Simulation summary

Calculations on LaGeS3 (P2_1/c) (start: r²SCAN) with G0W0@r2SCAN yield a minimum direct gap minus fundamental gap from G0W0 on top of r2SCAN of 0.42 eV.
Calculations on a (10-12) slab of Tb5Ge3C (P6_3/mcm) with r2SCAN meta-GGA yield a vacuum work function of 3.16 eV.
Calculations on a (111) slab of Cu2ZrSn (Fm-3m) with r2SCAN meta-GGA yield a γ_surf of 0.89 J/m².
With r2SCAN+rVV10, we obtain for LiMg (Imma) a formation energy per atom of -0.05 eV/atom.